DFT results

DFT-HSE06 predicts that an O interstitial adjacent to substitutional Nb on the Zr site in monoclinic ZrO2 in No. 14 (charge 0, spin 1/2, about C1 symmetry, nucleus: Nb with 7 O at 1.92 to 2.39 Å, part of the defect, 3.72 Å from the atom with the most spin) (remark: transition-metal guests' couplings missed their lab check; this charge is never the stable one) has an A_iso(⁹³Nb) of -0.04 MHz and an axial part (A∥ − A_iso)/2 of the niobium-93 hyperfine tensor of 0.33 MHz.
DFT-HSE06 gives substitutional Nb on the Hf site adjacent to substitutional Mg on the Hf site in monoclinic HfO2 in No. 14 (charge -2, spin 1/2, about C1 symmetry, nucleus: Nb with 7 O at 1.92 to 2.31 Å, part of the defect and with the most spin) (remark: transition-metal guests' couplings missed their lab check; much of the isotropic part may be the PAW potential's error; the PAW potential put a test molecule's isotropic part far off; the orbital term is left out, and may be large) an A_iso(⁹³Nb) of -251 MHz.